{"formula": "monoclinic TeO2F2", "sg": "P2_1/c", "xc": "r²SCAN+rVV10, quasi-harmonic to first order", "mean linear thermal expansion at 300 K by r2SCAN [10⁻⁶/K]": 17.3, "mean Grüneisen parameter at 300 K by r2SCAN": 0.66, "thermal pressure coefficient at 300 K by r2SCAN [MPa/K]": 1.63, "thermal expansion along a at 300 K by r2SCAN [10⁻⁶/K]": 34.8, "thermal expansion along b at 300 K by r2SCAN [10⁻⁶/K]": 14.1, "thermal expansion along c at 300 K by r2SCAN [10⁻⁶/K]": 5.4}
{"formula": "tetragonal LaThCo4B4", "sg": "P4/mmm", "xc": "r²SCAN, quasi-harmonic to first order", "mean linear thermal expansion at 300 K by r2SCAN [10⁻⁶/K]": 7.0, "mean linear thermal expansion from 300 to 1000 K by r2SCAN [10⁻⁶/K]": 8.1, "mean Grüneisen parameter at 300 K by r2SCAN": 1.26, "thermal pressure coefficient at 300 K by r2SCAN [MPa/K]": 3.20}
{"formula": "orthorhombic CoAlB3O7(OH)", "sg": "Fmm2", "xc": "r²SCAN, quasi-harmonic to first order", "mean linear thermal expansion at 300 K by r2SCAN [10⁻⁶/K]": 4.2, "mean linear thermal expansion from 300 to 1000 K by r2SCAN [10⁻⁶/K]": 6.5, "mean Grüneisen parameter at 300 K by r2SCAN": 1.05, "thermal pressure coefficient at 300 K by r2SCAN [MPa/K]": 3.09}
{"formula": "tetragonal HfTiWAu", "sg": "P4/nmm", "xc": "r²SCAN, quasi-harmonic to first order", "mean linear thermal expansion at 300 K by r2SCAN [10⁻⁶/K]": 8.6, "mean linear thermal expansion from 300 to 1000 K by r2SCAN [10⁻⁶/K]": 8.9, "mean Grüneisen parameter at 300 K by r2SCAN": 1.85, "thermal pressure coefficient at 300 K by r2SCAN [MPa/K]": 4.24, "thermal expansion along a at 300 K by r2SCAN [10⁻⁶/K]": 5.0, "thermal expansion along b at 300 K by r2SCAN [10⁻⁶/K]": 5.0}
{"formula": "hexagonal Ti3Mo2C3N2", "sg": "P6_3/mmc", "xc": "r²SCAN, quasi-harmonic to first order", "mean linear thermal expansion at 300 K by r2SCAN [10⁻⁶/K]": 5.8, "mean linear thermal expansion from 300 to 1000 K by r2SCAN [10⁻⁶/K]": 7.3, "mean Grüneisen parameter at 300 K by r2SCAN": 1.81, "thermal pressure coefficient at 300 K by r2SCAN [MPa/K]": 5.38}
{"formula": "tetragonal NiTh4N4", "sg": "I4/mmm", "xc": "r²SCAN, quasi-harmonic to first order", "mean linear thermal expansion at 300 K by r2SCAN [10⁻⁶/K]": 6.6, "mean linear thermal expansion from 300 to 1000 K by r2SCAN [10⁻⁶/K]": 7.4, "mean Grüneisen parameter at 300 K by r2SCAN": 1.53, "thermal pressure coefficient at 300 K by r2SCAN [MPa/K]": 3.36, "thermal expansion along a at 300 K by r2SCAN [10⁻⁶/K]": 6.4, "thermal expansion along b at 300 K by r2SCAN [10⁻⁶/K]": 6.4}
{"formula": "hexagonal Zr6Ta2NbC2N7", "sg": "P6_3mc", "xc": "r²SCAN, quasi-harmonic to first order", "mean linear thermal expansion at 300 K by r2SCAN [10⁻⁶/K]": 6.2, "mean linear thermal expansion from 300 to 1000 K by r2SCAN [10⁻⁶/K]": 7.4, "mean Grüneisen parameter at 300 K by r2SCAN": 1.87, "thermal pressure coefficient at 300 K by r2SCAN [MPa/K]": 5.16}
{"formula": "orthorhombic CsCuTe4", "sg": "P2_12_12_1", "xc": "r²SCAN+rVV10, quasi-harmonic to first order", "mean linear thermal expansion at 300 K by r2SCAN [10⁻⁶/K]": 23.8, "mean Grüneisen parameter at 300 K by r2SCAN": 1.03, "thermal pressure coefficient at 300 K by r2SCAN [MPa/K]": 1.19}
{"formula": "NaTi3N4", "sg": "R-3m", "xc": "r²SCAN, quasi-harmonic to first order", "mean linear thermal expansion at 300 K by r2SCAN [10⁻⁶/K]": 11.9, "mean linear thermal expansion from 300 to 1000 K by r2SCAN [10⁻⁶/K]": 13.7, "mean Grüneisen parameter at 300 K by r2SCAN": 2.05, "thermal pressure coefficient at 300 K by r2SCAN [MPa/K]": 6.28, "thermal expansion along a at 300 K by r2SCAN [10⁻⁶/K]": 12.1, "thermal expansion along b at 300 K by r2SCAN [10⁻⁶/K]": 12.1}
{"formula": "tetragonal ThScAu2InSn", "sg": "P-4m2", "xc": "r²SCAN, quasi-harmonic to first order", "mean linear thermal expansion at 300 K by r2SCAN [10⁻⁶/K]": 10.0, "mean linear thermal expansion from 300 to 1000 K by r2SCAN [10⁻⁶/K]": 10.3, "mean Grüneisen parameter at 300 K by r2SCAN": 1.77, "thermal pressure coefficient at 300 K by r2SCAN [MPa/K]": 2.83}
{"formula": "orthorhombic Co2MnO5(OH)", "sg": "Pmn2_1", "xc": "r²SCAN, quasi-harmonic to first order", "mean linear thermal expansion at 300 K by r2SCAN [10⁻⁶/K]": 6.7, "mean linear thermal expansion from 300 to 1000 K by r2SCAN [10⁻⁶/K]": 8.9, "mean Grüneisen parameter at 300 K by r2SCAN": 1.35, "thermal pressure coefficient at 300 K by r2SCAN [MPa/K]": 4.32}
{"formula": "Lu2Cr7N9", "sg": "R-3", "xc": "r²SCAN, quasi-harmonic to first order", "mean linear thermal expansion at 300 K by r2SCAN [10⁻⁶/K]": 6.2, "mean linear thermal expansion from 300 to 1000 K by r2SCAN [10⁻⁶/K]": 7.6, "mean Grüneisen parameter at 300 K by r2SCAN": 1.39, "thermal pressure coefficient at 300 K by r2SCAN [MPa/K]": 4.37}
{"formula": "rhombohedral AIS (AgInS2)", "sg": "R-3m", "xc": "r²SCAN, quasi-harmonic to first order", "mean linear thermal expansion at 300 K by r2SCAN [10⁻⁶/K]": 20.9, "mean Grüneisen parameter at 300 K by r2SCAN": 2.37, "thermal pressure coefficient at 300 K by r2SCAN [MPa/K]": 4.64}
{"formula": "monoclinic GaAl2V3O12", "sg": "C2", "xc": "r²SCAN, quasi-harmonic to first order", "mean linear thermal expansion at 300 K by r2SCAN [10⁻⁶/K]": 13.1, "mean linear thermal expansion from 300 to 1000 K by r2SCAN [10⁻⁶/K]": 15.4, "mean Grüneisen parameter at 300 K by r2SCAN": 0.31, "thermal pressure coefficient at 300 K by r2SCAN [MPa/K]": 0.56}